DFT results

At the r2SCAN molecular dynamics level, the recoil ejection of Cl from the surface of Si(100)-(2×1), with one Cl on each dimer atom (kick 50° from the outward normal at a random open azimuth to the Cl atom, which has 1 Cl-Si bond to the surface and is outermost, 1.18 nm² cell at 0 K, one trajectory after a recoil of 5.899 eV) shows a perpendicular kinetic energy E⊥ of Cl at 193.04 fs of 0.43 eV.